Q: What does hybrid DFT (HSE06) give for Bi2HfBa [R-3m] (+2% isotropic strain within the (0001) plane)?
A: The computed energy band gap is 0.0 eV.